crystal & functional & remark & activation energy from the adsorbed reactant [eV] \\
\hline
CH2C(CH2)CH2O* → CH2C(CH2)CHO* + H* on Ru(10-11) & r2SCAN+rVV10//rev-vdW-DF2 & the same calculation in rev-vdW-DF2 missed its lab check; the saddle is mainly another motion than the bond's breaking & 0.47 \\
the reaction CH2OH* → HCHO* + H* on Mo(111) & RPBE//rev-vdW-DF2 & - & 0.50 \\